Calculated properties

porous low-k organosilicate glass (SiCOH) with two methyl groups per three Si atoms (simulated as Si₂₇C₁₈O₄₅H₅₄), one triplet O2 molecule, at one cell's lowest site, centred 2.64 Å from the nearest atom of the undisturbed glass, closest contact O to H 2.70 Å, at rest by r²SCAN+rVV10 (remark: the glass is a bond-switching model; the search can miss sites where the gas takes an electron or reacts) → largest harmonic wavenumber of the guest species with the host immobilized 1630 1/cm, rigid-host harmonic frequency ω of guest mode 2 (in descending order of frequency) 100 1/cm, harmonic wavenumber ν̃ of the 3rd highest guest mode in a rigid glass matrix 80 1/cm, 4th highest harmonic eigenfrequency of the guest with the glass immobilised 70 1/cm, 5th highest harmonic eigenfrequency of the guest with the glass immobilised 40 1/cm, 6th highest harmonic eigenfrequency of the guest with the glass immobilised 40 1/cm
vitreous SiO₂, one CH4 molecule, at one cell's lowest site, centred 3 Å from the nearest atom of the undisturbed glass, closest contact H to O 2.44 Å, at rest by r²SCAN+rVV10 (remark: a learned potential made the glass) → 7th highest harmonic eigenfrequency of the guest with the glass immobilised 1320 1/cm, 8th highest harmonic eigenfrequency of the guest with the glass immobilised 1320 1/cm, 9th highest harmonic eigenfrequency of the guest with the glass immobilised 1310 1/cm, 10th highest harmonic eigenfrequency of the guest with the glass immobilised 310 1/cm, 11th highest harmonic eigenfrequency of the guest with the glass immobilised 190 1/cm, 12th highest harmonic eigenfrequency of the guest with the glass immobilised 180 1/cm
PSG with a cation fraction P/(P + Si) of 1/9 (model Si₃₂P₄O₇₄), one Kr atom, at one cell's lowest site, centred 3.02 Å from the nearest atom of the undisturbed glass, closest contact Kr to O 3.21 Å, at rest by r²SCAN+rVV10 (remark: the glass is a bond-switching model) → largest harmonic wavenumber of the guest species with the host immobilized 80 1/cm, rigid-host harmonic frequency ω of guest mode 2 (in descending order of frequency) 60 1/cm, harmonic wavenumber ν̃ of the 3rd highest guest mode in a rigid glass matrix 40 1/cm
organosilicate glass (SiCOH) with CH3/Si = 1 (Si₂₂C₂₂O₃₃H₆₆ model), one H2O molecule, at one cell's lowest site, centred 1.33 Å from the nearest atom of the undisturbed glass, closest contact H to O 1.87 Å, at rest by r²SCAN+rVV10 (remark: the glass is a bond-switching model) → 7th highest harmonic eigenfrequency of the guest with the glass immobilised 180 1/cm, 8th highest harmonic eigenfrequency of the guest with the glass immobilised 110 1/cm, 9th highest harmonic eigenfrequency of the guest with the glass immobilised 80 1/cm
a-C:H (36 at.% H, C₉₆H₅₄), one Xe atom, at one cell's lowest site, centred 2.62 Å from the nearest atom of the undisturbed glass, closest contact Xe to H 2.72 Å, at rest by r²SCAN+rVV10 (remark: the glass is a bond-switching model) → largest harmonic wavenumber of the guest species with the host immobilized 90 1/cm, rigid-host harmonic frequency ω of guest mode 2 (in descending order of frequency) 70 1/cm, harmonic wavenumber ν̃ of the 3rd highest guest mode in a rigid glass matrix 30 1/cm
hydrogenated amorphous silicon nitride (SiN:H) with 20% H (modelled as Si44N62H26), one CO molecule, at one cell's lowest site, centred 2.26 Å from the nearest atom of the undisturbed glass, closest contact C to H 2.28 Å, at rest by r²SCAN+rVV10 (remark: the glass is a bond-switching model; for the intact gas, which may also react with the glass) → largest harmonic wavenumber of the guest species with the host immobilized 2130 1/cm, rigid-host harmonic frequency ω of guest mode 2 (in descending order of frequency) 240 1/cm, harmonic wavenumber ν̃ of the 3rd highest guest mode in a rigid glass matrix 200 1/cm, 4th highest harmonic eigenfrequency of the guest with the glass immobilised 190 1/cm, 5th highest harmonic eigenfrequency of the guest with the glass immobilised 140 1/cm, 6th highest harmonic eigenfrequency of the guest with the glass immobilised 70 1/cm
BPSG (Si₂₈B₆P₄O₇₅ model, Si:B:P = 14:3:2), one CO molecule, at one cell's bottleneck, centred 1.85 Å from the nearest atom of the undisturbed glass, closest contact C to O 2.43 Å, at the transition state by r²SCAN+rVV10 (remark: the glass is a bond-switching model; what the saddle joins is unconfirmed; the top is approximate, as no saddle converged) → largest harmonic wavenumber of the guest species with the host immobilized 2130 1/cm, rigid-host harmonic frequency ω of guest mode 2 (in descending order of frequency) 370 1/cm, harmonic wavenumber ν̃ of the 3rd highest guest mode in a rigid glass matrix 280 1/cm, 4th highest harmonic eigenfrequency of the guest with the glass immobilised 250 1/cm, 5th highest harmonic eigenfrequency of the guest with the glass immobilised 200 1/cm
organosilicate glass (SiCOH) with CH2 as a quarter of its bridges (modelled as Si32C16O48H32), one CH4 molecule, at one cell's bottleneck, centred 1.63 Å from the nearest atom of the undisturbed glass, closest contact H to H 1.97 Å, at the transition state by r²SCAN+rVV10 (remark: the glass is a bond-switching model; one of the path's saddles is unconfirmed, so the barrier may be too low) → 13th highest harmonic eigenfrequency of the guest with the glass immobilised 240 1/cm, 14th highest harmonic eigenfrequency of the guest with the glass immobilised 130 1/cm
vitreous Si₃N₄, one He atom, at one cell's bottleneck, in a ring of 4 Si and 4 N atoms, centred 1.75 Å from the nearest atom of the undisturbed glass, closest contact He to N 1.98 Å, at the transition state by r²SCAN+rVV10 (remark: a learned potential made the glass) → largest harmonic wavenumber of the guest species with the host immobilized 1020 1/cm, rigid-host harmonic frequency ω of guest mode 2 (in descending order of frequency) 670 1/cm
hydrogenated amorphous silicon, with 10% H (modelled as H12Si108), one H2O molecule, at one cell's bottleneck, in a ring of 16 Si atoms, centred 1.42 Å from the nearest atom of the undisturbed glass, closest contact H to H 1.39 Å, at the transition state by r²SCAN+rVV10 (remark: a learned potential made the glass; for the intact gas, which may also react with the glass; one of the path's saddles is unconfirmed, so the barrier may be too low) → 7th highest harmonic eigenfrequency of the guest with the glass immobilised 280 1/cm, 8th highest harmonic eigenfrequency of the guest with the glass immobilised 210 1/cm
FSG dielectric (SiOF) with [F] = 7 at.% (Si₃₆F₈O₆₈), one H2O molecule, at one cell's bottleneck, in a ring of 8 Si and 8 O atoms, centred 1.72 Å from the nearest atom of the undisturbed glass, closest contact H to F 1.91 Å, at the transition state by r²SCAN+rVV10 (remark: the glass is a bond-switching model) → largest harmonic wavenumber of the guest species with the host immobilized 3870 1/cm, rigid-host harmonic frequency ω of guest mode 2 (in descending order of frequency) 3780 1/cm, harmonic wavenumber ν̃ of the 3rd highest guest mode in a rigid glass matrix 1620 1/cm, 4th highest harmonic eigenfrequency of the guest with the glass immobilised 500 1/cm, 5th highest harmonic eigenfrequency of the guest with the glass immobilised 460 1/cm, 6th highest harmonic eigenfrequency of the guest with the glass immobilised 340 1/cm
hydrogenated amorphous SiC with 42 atomic percent hydrogen (simulated as Si₄₀C₄₄H₆₀), one Kr atom, at one cell's lowest site, centred 1.64 Å from the nearest atom of the undisturbed glass, closest contact Kr to H 2.37 Å, at rest by r²SCAN+rVV10 (remark: the glass is a bond-switching model) → largest harmonic wavenumber of the guest species with the host immobilized 130 1/cm, rigid-host harmonic frequency ω of guest mode 2 (in descending order of frequency) 90 1/cm, harmonic wavenumber ν̃ of the 3rd highest guest mode in a rigid glass matrix 80 1/cm
SiO₂ (amorphous, Si:OH = 6:1, model formula Si₃₆O₇₅H₆), one CH4 molecule, at one cell's lowest site, centred 3 Å from the nearest atom of the undisturbed glass, closest contact H to O 2.53 Å, at rest by r²SCAN+rVV10 (remark: the glass is a bond-switching model) → largest harmonic wavenumber of the guest species with the host immobilized 3180 1/cm, rigid-host harmonic frequency ω of guest mode 2 (in descending order of frequency) 3150 1/cm, harmonic wavenumber ν̃ of the 3rd highest guest mode in a rigid glass matrix 3110 1/cm, 4th highest harmonic eigenfrequency of the guest with the glass immobilised 3010 1/cm, 5th highest harmonic eigenfrequency of the guest with the glass immobilised 1560 1/cm, 6th highest harmonic eigenfrequency of the guest with the glass immobilised 1540 1/cm
Si₃₀C₁₀O₅₅H₃₀ model of organosilicate glass (SiCOH) with a methyl-to-silicon ratio of 1:3, one CH4 molecule, at one cell's lowest site, centred 3.07 Å from the nearest atom of the undisturbed glass, closest contact H to H 2.87 Å, at rest by r²SCAN+rVV10 (remark: the glass is a bond-switching model) → 7th highest harmonic eigenfrequency of the guest with the glass immobilised 1310 1/cm, 8th highest harmonic eigenfrequency of the guest with the glass immobilised 1310 1/cm, 9th highest harmonic eigenfrequency of the guest with the glass immobilised 1310 1/cm, 10th highest harmonic eigenfrequency of the guest with the glass immobilised 120 1/cm
amorphous silicon oxycarbide with 9% C and no H (modelled as Si42C10O64), one H2O molecule, at one cell's lowest site, centred 2.67 Å from the nearest atom of the undisturbed glass, closest contact H to O 1.94 Å, at rest by r²SCAN+rVV10 (remark: the glass is a bond-switching model; for the intact gas, which may also react with the glass) → 7th highest harmonic eigenfrequency of the guest with the glass immobilised 170 1/cm, 8th highest harmonic eigenfrequency of the guest with the glass immobilised 160 1/cm, 9th highest harmonic eigenfrequency of the guest with the glass immobilised 120 1/cm
a-SiCN:H (39 at.% H, Si₃₆N₂₂C₂₈H₅₄), one NH3 molecule, at one cell's lowest site, centred 2.35 Å from the nearest atom of the undisturbed glass, closest contact N to H 2.24 Å, at rest by r²SCAN+rVV10 (remark: the glass is a bond-switching model) → 7th highest harmonic eigenfrequency of the guest with the glass immobilised 240 1/cm, 8th highest harmonic eigenfrequency of the guest with the glass immobilised 210 1/cm, 9th highest harmonic eigenfrequency of the guest with the glass immobilised 110 1/cm, 10th highest harmonic eigenfrequency of the guest with the glass immobilised 90 1/cm, 11th highest harmonic eigenfrequency of the guest with the glass immobilised 90 1/cm